Compound; Space group; Case; Functional; Remark; Result
Cd6Mg5HgS6Te6; P31m; -; DFT-PBEsol; -; electron effective mass 0.14 m_e
Ba2ZrNbO6; P4/mmm; -; DFT-PBE; -; density of states within about 0.4 eV of the Fermi level 0.210 states/eV per atom
Ag3AsO4 (silver arsenate); P-43n; tin dopant on an arsenic site (Sn_As), site fraction 1/4; DFT-PBEsol; doubtful: it includes the strain energy of another functional's geometry; substitution energy 0.29 eV
CuInSe2 (copper indium diselenide); P-4m2; neutral indium monovacancy (V_In), 32-atom supercell; DFT-PBE; -; calculated gap between filled and empty levels 0.000 eV